Crystal, Symmetry, Case, Method, Result
cubic MgCu4Sn, F-43m, "Zn_Sn, site fraction 1/4", DFT-LDA, electronic DOS in a window of about ±0.4 eV centered on the Fermi energy 0.326 states/eV per atom
argutite (germanium dioxide), -, "Li_Ge, site fraction 1/8", r²SCAN+rVV10, total spin magnetic moment of the cell 2.994 μB; maximum local spin moment 0.367 μB